DFT results

At the HSE level, tin incorporated on the silicon sublattice (SnSi) in FeSi-type ruthenium monosilicide (space group P2₁3, cubic) (remark: this charge state isn't settled) shows a Sn–Ru nearest-neighbour bond length for charge -2 of 2.54 Å and a distance of the Sn atom from the lattice site, charge -2 of 0.01 Å.